* HgTi5S8 in C2/m, No. 12: r²SCAN+rVV10 formation energy -1.49 eV per atom
* Tl2SnSb2S6 in P-3, No. 147: r²SCAN+rVV10 formation energy -0.43 eV per atom
* Sr4Ta2O9 in P-3c1, No. 165: r²SCAN+rVV10 formation energy -3.28 eV per atom
* La4CoSn in C2/m, No. 12: DFT (PBEsol) formation energy -0.37 eV per atom
* K2Sb3S6 in C2/m, No. 12: r²SCAN+rVV10 formation energy -0.62 eV per atom
* Ba2GeSe2S2 in Ama2, No. 40: r²SCAN+rVV10 formation energy -1.65 eV per atom
* H-LaBO3 in P2_1/m, No. 11: HSE06 hybrid DFT formation energy -3.21 eV per atom
* CuHf4N3 in R-3m: r²SCAN+rVV10 formation energy -1.48 eV per atom
* pyrite-type RhTe2: r²SCAN+rVV10 formation energy -0.45 eV per atom
* Np2C3 in I-43d: r2SCAN meta-GGA formation energy -0.30 eV per atom
* Na5Au10Ga16 in P6_3/m, No. 176: r2SCAN meta-GGA formation energy -0.30 eV per atom
* AlGeSe in R-3m, No. 166: HSE06 hybrid DFT formation energy -0.59 eV per atom
* Ag2ZnIn2S5 in Cm, No. 8: HSE06 hybrid DFT formation energy -0.62 eV per atom
* BaMgO2 in P3_121, No. 152: r²SCAN0 formation energy -2.83 eV per atom
* ilmenite-type CaPbO3: r²SCAN+U formation energy -2.05 eV per atom
* melilite-type Ba2ZnGe2O7: HSE06 hybrid DFT formation energy -2.26 eV per atom
* Sc4SbTe3 in P6_3/mmc, No. 194: r2SCAN meta-GGA formation energy -1.31 eV per atom
* LiNi6Si4 in P-6m2: r2SCAN meta-GGA formation energy -0.49 eV per atom
* ErSiO in R-3m, No. 166: r²SCAN+rVV10 formation energy -2.46 eV per atom
* Pd2GaTe in P2_1/c, No. 14: r2SCAN meta-GGA formation energy -0.50 eV per atom
* SrPdCu in Imma, No. 74: r2SCAN meta-GGA formation energy -0.36 eV per atom
* Th3Cu2Ge4 in C2/m: r2SCAN meta-GGA formation energy -0.72 eV per atom
* Ba2UO5 in C2/c, No. 15: HSE06 hybrid DFT formation energy -3.28 eV per atom
* Ba4Cu2Sc2O9 in Fmmm: r²SCAN+U formation energy -2.76 eV per atom